DFT results

[r2SCAN meta-GGA] tetragonal tungsten trioxide (P4/ncc, #130), -1.5% [110] uniaxial strain: energy relative to the unstrained cell = 2.712 meV/atom, uniaxial stress, positive in tension = -4.449 GPa